Computed values

orthorhombic Al5CuIrBa (Imm2) was studied in PBEsol with spin–orbit coupling, where its median phonon energy weighted by contribution to the resistivity at 77 K equals 13 meV. Valence-band holes in monoclinic GaLiAs2O7 (C2) was studied in HSE06 with spin–orbit coupling, where its max. power factor/τ (T = 300 K) equals 14 ×10¹⁰ W/(m K² s), its max. power factor/τ (T = 600 K) equals 21 ×10¹⁰ W/(m K² s) and its max. power factor/τ (T = 900 K) equals 21 ×10¹⁰ W/(m K² s).